DFT results

ωB97M(2)//PBE0-D3(BJ) gives the gas-phase reaction AsH2(OEt) → AsH2(OH) + C2H4 (remark: not checked against measurements) an activation enthalpy at 298 K (one step) of 265.0 kJ/mol.
ωB97M-V//ωB97X-D3(BJ) gives the gas-phase oxidative addition of HCl to Co(CO)3 to form CoHCl(CO)3 (remark: this method missed its lab check on activation energies) an activation enthalpy at 298 K (from separated reactants, doublet path) of -5.5 kJ/mol.
CCSD(T)//PBE0-D3(BJ) gives the gas-phase reaction MgMe2 + NH3 → MgMe(NH2) + CH4 (remark: not checked against measurements; the barrier from the reactants' complex may be much higher) an activation enthalpy at 298 K (one step, from separated reactants) of 14.4 kJ/mol.
PW6B95-D3(BJ)//ωB97X-D3(BJ) predicts that gas-phase ligand exchange between MoCl4 and Zn(C2H5)2 to form Mo(C2H5)Cl3 and Zn(C2H5)Cl (remark: not checked against measurements; a lower saddle may exist) has an activation enthalpy at 298 K (from separated reactants, triplet path) of -17.9 kJ/mol.
ωB97M(2)//PBE0-D3(BJ) gives the gas-phase reaction B(OiPr)3 + H2O → B(OH)(OiPr)2 + iPrOH (remark: not checked against measurements; the barrier from the reactants' complex may be much higher) an activation enthalpy at 298 K (one step, from separated reactants) of 94.0 kJ/mol.
r2SCAN-D4//ωB97X-D3(BJ) gives the gas-phase reaction MoO2Br2 + H2O2 → MoO2(OOH)Br + HBr (remark: the same calculation in ωB97M-V missed its lab check on activation energies) an activation enthalpy at 298 K (from separated reactants, singlet path) of 20.8 kJ/mol.
PW6B95-D3(BJ)//ωB97X-D3(BJ) gives the gas-phase oxidative addition of CH4 to W(CO)5 to form WH(CH3)(CO)5 (remark: the same calculation in ωB97M-V missed its lab check on activation energies) an activation enthalpy at 298 K (from separated reactants, singlet path) of 84.9 kJ/mol.
r2SCAN-D4//PBE0-D3(BJ) predicts that the gas-phase reaction WOF4 + NH3 → WOF3(NH2) + HF (remark: not checked against measurements; the barrier from the reactants' complex may be much higher) has an activation enthalpy at 298 K (one step, from separated reactants) of 72.6 kJ/mol.
PBE0-D3(BJ) predicts that the gas-phase reaction CH2CHCHCCH2 → CH2CCHCCH + H2 (remark: the same calculation in ωB97M-V missed its lab check on main-group barriers) has an activation enthalpy at 298 K (one step) of 346.6 kJ/mol and an activation entropy at 298 K and 1 bar (one step) of -3 J/(mol K).
ωB97M-V gives the gas-phase reaction RuCpEt(CO)2 + NH3 → RuEt(NH2)(CO)2 + CpH (remark: not checked against measurements; the saddle lies below the separated products; the barrier from the reactants' complex may be much higher) an activation enthalpy at 298 K (one step, from separated reactants) of 176.7 kJ/mol, a Gibbs energy of activation at 298 K and 1 bar (one step, from separated reactants) of 221 kJ/mol, a Gibbs energy of activation at 500 K and 1 bar (one step, from separated reactants) of 253 kJ/mol, a Gibbs energy of activation at 700 K and 1 bar (one step, from separated reactants) of 284 kJ/mol and an activation entropy at 298 K and 1 bar (one step, from separated reactants) of -150 J/(mol K).
rev-vdW-DF2//PBE0-D3(BJ) gives the gas-phase reaction SiH3F → SiHF + H2 (remark: the same calculation in ωB97M-V missed its lab check on main-group barriers) an activation enthalpy at 298 K (one step) of 241.5 kJ/mol.
PBE0-D3(BJ) gives the gas-phase reaction W(NtBu)2(NMe2)2 + HF → W(NtBu)2F(NMe2) + HNMe2 (remark: not checked against measurements; the reactants first form a complex; the barrier from the reactants' complex may be much higher) an activation enthalpy at 298 K (one step, from separated reactants) of -26.8 kJ/mol and an activation entropy at 298 K and 1 bar (one step, from separated reactants) of -162 J/(mol K).
PW6B95-D3(BJ)//ωB97X-D3(BJ) gives the gas-phase protolysis Pt(CH3)2(cod) + HCl → Pt(CH3)(cod)Cl + CH4 (cod: 1,5-cyclooctadiene) (remark: the same calculation in ωB97M-V missed its lab check on activation energies) an activation enthalpy at 298 K (from separated reactants, singlet path) of 43.2 kJ/mol.
ωB97M-V//ωB97X-D3(BJ) predicts that the gas-phase reaction Hf(CH3)2Cp2 + SiH3NHSiH3 → Hf(N(SiH3)2)(CH3)2Cp + CpH (second reactant: a molecular model of an imide bridge; surface modeled: silicon nitride) (remark: not checked against measurements) has an activation enthalpy at 298 K (from separated reactants, singlet path) of 126.4 kJ/mol.
r2SCAN+rVV10//PBE0-D3(BJ) predicts that the gas-phase reaction Al(N(CH3)2)(C2H5)2 → AlH(N(CH3)2)(C2H5) + C2H4 (remark: the same calculation in ωB97M-V missed its lab check on main-group barriers) has an activation enthalpy at 298 K (one step) of 141.4 kJ/mol.
ωB97M(2)//PBE0-D3(BJ) predicts that the gas-phase reaction Si(nPr)(OMe)3 → SiH(OMe)3 + propene (remark: not checked against measurements) has an activation enthalpy at 298 K (one step) of 326.2 kJ/mol.
r2SCAN-D4//PBE0-D3(BJ) gives the gas-phase reaction SiH2(NEt2)2 + NH3 → SiH(NH2)(NEt2)2 + H2 (remark: not checked against measurements; the barrier from the reactants' complex may be much higher) an activation enthalpy at 298 K (one step, from separated reactants) of 122.6 kJ/mol.
r2SCAN-D4//PBE0-D3(BJ) gives the gas-phase reaction SiMe3(NHtBu) → SiMe3(NH2) + Me2C=CH2 (remark: not checked against measurements) an activation enthalpy at 298 K (one step) of 282.5 kJ/mol.
CCSD(T)//PBE0-D3(BJ) predicts that the gas-phase reaction RuCpEt(CO)2 + NH3 → RuCp(NH2)(CO)2 + C2H6 (remark: not checked against measurements; the barrier from the reactants' complex may be much higher) has an activation enthalpy at 298 K (one step, from separated reactants) of 251.0 kJ/mol.
ωB97M-V//ωB97X-D3(BJ) predicts that the gas-phase oxidative addition of SiH2Cl2 to RhCl(PF3) to form Rh(SiH2Cl)Cl2(PF3) (remark: this method missed its lab check on activation energies) has an activation enthalpy at 298 K (from separated reactants, triplet path) of 30.0 kJ/mol.
ωB97M-V//PBE0-D3(BJ) predicts that the gas-phase reaction SnF4 + H2O → SnF3(OH) + HF (remark: not checked against measurements; the saddle lies below the separated products; the reactants first form a complex; the barrier from the reactants' complex may be much higher) has an activation enthalpy at 298 K (one step, from separated reactants) of -5.1 kJ/mol, a Gibbs energy of activation at 298 K and 1 bar (one step, from separated reactants) of 35 kJ/mol, a Gibbs energy of activation at 500 K and 1 bar (one step, from separated reactants) of 63 kJ/mol and a Gibbs energy of activation at 700 K and 1 bar (one step, from separated reactants) of 91 kJ/mol.
PW6B95-D3(BJ)//ωB97X-D3(BJ) predicts that the gas-phase formation of Pt(CH2CHCH2)(SiH3) and CH3CHCH2 from Pt(CH2CHCH2)2 and SiH4 by silylation (remark: not checked against measurements; the saddle lies below the separated products; part of the path wasn't followed, so the barrier may be higher) has an activation enthalpy at 298 K (from separated reactants, singlet path) of 47.5 kJ/mol.
CCSD(T)//ωB97X-D3(BJ) predicts that the gas-phase insertion SiH3CH3 + SiH2 → CH3SiH2SiH3 (remark: the same calculation in ωB97M-V missed its lab check on activation energies) has an activation enthalpy at 298 K (from separated reactants, singlet path) of -48.9 kJ/mol.
PW6B95-D3(BJ)//ωB97X-D3(BJ) predicts that the gas-phase addition pathway from OsO4 + Si2H6 to OsO2(SiH3O)2 (remark: not checked against measurements) has an activation enthalpy at 298 K (from separated reactants, singlet path) of 53.3 kJ/mol.
r2SCAN-D4//ωB97X-D3(BJ) predicts that the gas-phase reaction MoCp2 + HOSiH2OSiH2OH → MoH(OSiH2OSiH2OH)Cp2 (second reactant: a molecular model of a pair of neighbouring silanols; surface modeled: silica) (remark: not checked against measurements; a proton relay through the neighboring OH wasn't searched, and can be far lower) has an activation enthalpy at 298 K (from separated reactants, singlet path) of -14.7 kJ/mol.
PBE0-D3(BJ) predicts that the gas-phase reaction ZrCl3(OMe) → ZrHCl3 + HCHO (remark: not checked against measurements; the saddle lies below the separated products) has an activation enthalpy at 298 K (one step) of 259.3 kJ/mol and an activation entropy at 298 K and 1 bar (one step) of 6 J/(mol K).
ωB97M-V//PBE0-D3(BJ) predicts that the gas-phase reaction Pb(OiPr)2 → PbH(OiPr) + Me2CO (remark: not checked against measurements; the saddle lies below the separated products) has an activation enthalpy at 298 K (one step) of 94.7 kJ/mol, a Gibbs energy of activation at 298 K and 1 bar (one step) of 97 kJ/mol, a Gibbs energy of activation at 500 K and 1 bar (one step) of 98 kJ/mol and a Gibbs energy of activation at 700 K and 1 bar (one step) of 98 kJ/mol.
r2SCAN-D4//PBE0-D3(BJ) gives the gas-phase reaction B(NEt2)3 + HF → BF(NEt2)2 + HNEt2 (remark: not checked against measurements; the barrier from the reactants' complex may be much higher) an activation enthalpy at 298 K (one step, from separated reactants) of 29.9 kJ/mol.
ωB97M-V//ωB97X-D3(BJ) gives the protonolysis channel of the gas-phase Rh(CH2CHCH2)3 + (CH3)3CNH2 reaction leading to Rh((CH3)3CNH)(CH2CHCH2)2 + CH3CHCH2 (remark: this method missed its lab check on activation energies) an activation enthalpy at 298 K (from separated reactants, singlet path) of 87.9 kJ/mol.
r2SCAN-D4//ωB97X-D3(BJ) predicts that the gas-phase reaction RuO4 + Si(CH3)(OSiH3)3 → RuO3(OSi(OSiH3)3)(CH3) (second reactant: a molecular model of a methyl; surface modeled: a low-k organosilicate) (remark: not checked against measurements; spin-contaminated) has an activation enthalpy at 298 K (from separated reactants, singlet path) of 213.3 kJ/mol.
CCSD(T)//PBE0-D3(BJ) predicts that the gas-phase reaction GaH2(OEt) → GaH2(OH) + C2H4 (remark: not checked against measurements) has an activation enthalpy at 298 K (one step) of 264.9 kJ/mol.
PBE0-D3(BJ) predicts that the gas-phase reaction CrO2Cl2 + H2O → CrO2Cl(OH) + HCl (remark: not checked against measurements; the barrier from the reactants' complex may be much higher) has an activation enthalpy at 298 K (one step, from separated reactants) of 73.8 kJ/mol and an activation entropy at 298 K and 1 bar (one step, from separated reactants) of -142 J/(mol K).